Computed values

aqueous conversion of [In(C4H5O4)(OH)(H2O)4]⁺ (octahedral, singlet, ligand bound by 1 carboxyl O, protonated at carboxyl O) to [In(C4H4O4)(H2O)5]⁺ (octahedral, singlet, ligand bound by 1 carboxyl O), balanced by liquid water; ligand, in any protonation state: succinate
functional: LC-ωPBE-D3(BJ)/SMD//B3LYP-D4 with no outer waters
remark: not checked against measurements
ΔG°(25 °C): -5.4 kJ mol⁻¹

aqueous conversion of [Sb(C2O4)(OH)(H2O)] (distorted seesaw, singlet, ligand bound by 2 carboxyl O) to [Sb(C2O4)(OH)] (trigonal pyramidal, singlet, ligand bound by 2 carboxyl O), balanced by liquid water; ligand, in any protonation state: oxalate
functional: ωB97M-V/SMD//B3LYP-D4 with no outer waters
remark: not checked against measurements
ΔG°(25 °C): 9.3 kJ mol⁻¹

the aqueous conversion of [BaCl(OH)(H2O)7] (distorted tricapped trigonal prismatic, singlet) to [BaCl(OH)(H2O)3] (trigonal bipyramidal, singlet), balanced by liquid water
functional: PBE0-D3(BJ)/SMD//B3LYP-D4 with no outer waters
remark: not checked against measurements
ΔG°(25 °C): 5.1 kJ mol⁻¹

the aqueous conversion of [Ni(OH)(H2O)5]²⁺ (octahedral, quartet) to [Ni(OH)(H2O)5]²⁺ (octahedral, doublet)
functional: r2SCAN-D4/SMD//B3LYP-D4 with no outer waters
remark: not checked against measurements; a ligand is largely a radical, so the oxidation state is only formal
ΔG°(25 °C): -8.1 kJ mol⁻¹

the aqueous conversion of [La(HO2)2(H2O)5]⁺ (distorted tricapped trigonal prismatic, singlet, ligand bound by 2 O and 2 OH, protonated at coordinated O ×2) to [La(HO2)2(H2O)4]⁺ (dodecahedral, singlet, ligand bound by 2 O and 2 OH, protonated at coordinated O ×2), balanced by liquid water; ligand, in any protonation state: peroxide
functional: r2SCAN-D4/SMD//B3LYP-D4 with no outer waters
remark: not checked against measurements
ΔG°(25 °C): -2.2 kJ mol⁻¹

the aqueous conversion of [Cu(CH4N2O)(H2O)5]²⁺ (octahedral, doublet, ligand bound by 1 carbonyl O) to [Cu(CH4N2O)(H2O)4]²⁺ (square pyramidal, doublet, ligand bound by 1 carbonyl O), balanced by liquid water; ligand, in any protonation state: urea
functional: PBE0-D3(BJ)/SMD//B3LYP-D4 with no outer waters
remark: not checked against measurements
ΔG°(25 °C): 4.8 kJ mol⁻¹

aqueous conversion of [MoO3(H3SiO4)2(H2O)]²⁻ (distorted octahedral, singlet, ligand bound by 2 O, protonated at O ×6) to [MoO2(H3SiO4)2(OH)2]²⁻ (octahedral, singlet, ligand bound by 2 O, protonated at O ×6), balanced by liquid water; ligand, in any protonation state: silicate
functional: r2SCAN-D4/SMD//B3LYP-D4 with no outer waters
remark: not checked against measurements
ΔG°(25 °C): 9.3 kJ mol⁻¹

aqueous conversion of [NbOF3(H2O)2] (distorted octahedral, singlet) to [NbOF3(H2O)3] (pentagonal bipyramidal, singlet), equation balanced using liquid H2O
functional: ωB97M-V/SMD//B3LYP-D4 with no outer waters
remark: not checked against measurements
ΔG°(25 °C): 25.7 kJ mol⁻¹

aqueous conversion of [MoO2(OH)2(H2O)] (trigonal bipyramidal, singlet) to [MoO2(OH)2(H2O)2] (octahedral, singlet), equation balanced using liquid H2O
functional: ωB97M-V/SMD//B3LYP-D4 with 12 explicit outer waters and a learned potential's vibrations
remark: not checked against measurements; unsure by about 10 kJ/mol
ΔG°(25 °C): 9.0 kJ mol⁻¹

the aqueous conversion of [MoO2(C6H7O7)(OH)] (distorted octahedral, singlet, ligand bound by 1 alcohol O and 2 carboxyl O, protonated at carboxyl O ×3) to [MoO(C6H6O7)(OH)2] (octahedral, singlet, ligand bound by 1 alcohol O and 2 carboxyl O, protonated at carboxyl O ×2), balanced by liquid water; ligand, in any protonation state: citrate
functional: ωB97M-V/SMD//B3LYP-D4 with no outer waters
remark: not checked against measurements
ΔG°(25 °C): 10.8 kJ mol⁻¹

aqueous conversion of [Cu(C3H4N2)(H2O)4]²⁺ (square pyramidal, doublet, ligand bound by 1 ring N, protonated at ring N) to [Cu(C3H4N2)(H2O)5]²⁺ (octahedral, doublet, ligand bound by 1 ring N, protonated at ring N), balanced by liquid water; ligand, in any protonation state: imidazole
functional: ωB97M-V/SMD//B3LYP-D4 with 12 explicit outer waters and a learned potential's vibrations
remark: not checked against measurements; unsure by about 10 kJ/mol
ΔG°(25 °C): 2.0 kJ mol⁻¹

aqueous conversion of [Ti(C6H4NO2)(OH)3(H2O)] (distorted octahedral, singlet, ligand bound by 1 carboxyl O and 1 ring N) to [Ti(C6H4NO2)(OH)3] (trigonal bipyramidal, singlet, ligand bound by 1 carboxyl O and 1 ring N), balanced by liquid water; ligand, in any protonation state: picolinate
functional: LC-ωPBE-D3(BJ)/SMD//B3LYP-D4 with no outer waters
remark: not checked against measurements
ΔG°(25 °C): 2.1 kJ mol⁻¹